| Formula | System | Functional | Remark | Mean per-molecule reaction energy (ΔE) [eV] | Energy change on re-adsorption of the most loosely bound inhibitor molecule [eV] |
|---|---|---|---|---|---|
| bare Ru(0001) | full inhibitor layer of pinacolborane (bound by HBpin → BC6H12O2* + ½ H2), 1.57 nm² cell, 2.5 molecules per nm² | r2SCAN+rVV10 | this method missed its lab check on layers' densities and losses | -1.51 | -1.22 |
| clean W(110) surface | full inhibitor layer of trimethylamine (bound by NMe3 → C3H8N* + ½ H2), 1.48 nm² cell, 3.4 molecules per nm² | rev-vdW-DF2//r2SCAN+rVV10 | r2SCAN+rVV10 missed its lab check on layers' densities and losses; its electronic state is in doubt | -0.92 | -0.50 |
| amorphous SiO2 with 4.1 OH/nm² | full inhibitor layer of (dimethylamino)trimethylsilane (bound by SiMe3(NMe2) + H* → SiC3H9* + C2H7N), 1.45 nm² cell, 2.8 molecules per nm² | rev-vdW-DF2//r2SCAN+rVV10 | r2SCAN+rVV10 missed its lab check on layers' densities and losses; one patch of a glass that a learned potential made; the slab has a lower form | -0.80 | -0.54 |
| bare Cu(111) | full inhibitor layer of ethanethiol (bound by EtSH → C2H5S* + ½ H2), 1.48 nm² cell, 6.1 molecules per nm² | r2SCAN+rVV10 | this method missed its lab check on layers' densities and losses | -1.39 | -1.48 |
| Si(100)-2×1:H, with a single H on every dimer atom | full inhibitor layer of ethanol (bound by EtOH → C2H5O* + H*, opening a bond of the surface), 1.18 nm² cell, 3.4 molecules per nm² | rev-vdW-DF2//r2SCAN+rVV10 | r2SCAN+rVV10 missed its lab check on layers' densities and losses; this layer may not form | -0.72 | -0.51 |
| amorphous Si3N4 with surface densities of 4.3 NH2 and 4.3 NH per nm² | full inhibitor layer of HCOOH (bound by HCOOH + NH2* → CHO2* + NH3), 1.16 nm² cell, 4.3 molecules per nm² | optB88-vdW//r2SCAN+rVV10 | r2SCAN+rVV10 missed its lab check on layers' densities and losses; one patch of a glass that a learned potential made; the slab has a lower form | -0.50 | -0.40 |
| bare Mo(110) | full inhibitor layer of butyl(dimethylamino)dimethylsilane (bound by SiMe2(nBu)(NMe2) → SiC8H20N* + ½ H2), 1.54 nm² cell, 2.0 molecules per nm² | r2SCAN+rVV10 | this method missed its lab check on layers' densities and losses | -1.50 | -0.97 |
| amorphous Al2O3 with 7.2 OH/nm² | full inhibitor layer of (dimethylamino)trimethylsilane (bound by SiMe3(NMe2) + H* → SiC3H9* + C2H7N), 1.11 nm² cell, 2.7 molecules per nm² | r2SCAN+rVV10 | this method missed its lab check on layers' densities and losses; one patch of a glass that a learned potential made; the slab has a lower form | -1.06 | -1.06 |
| pristine (100) surface of TiN | full inhibitor layer of hexanethiol (bound by HexSH → C6H13S* + ½ H2), 1.78 nm² cell, 5.6 molecules per nm² | rev-vdW-DF2//r2SCAN+rVV10 | r2SCAN+rVV10 missed its lab check on layers' densities and losses | -1.49 | -1.43 |
| amorphous HfO2 with 6.7 OH/nm² | full inhibitor layer of butanethiol (bound by BuSH + OH* → C4H9S* + H2O), 1.19 nm² cell, 3.3 molecules per nm² | r2SCAN+rVV10 | this method missed its lab check on layers' densities and losses; one patch of a glass that a learned potential made | -0.12 | -0.09 |